crystal & symmetry & case & functional & ionization energy [eV] \\
\hline
ZnLaSbO & P4/nmm, tetragonal & (100)-oriented surface, thickness t = 4.2 Å & r2SCAN meta-GGA & 3.7 \\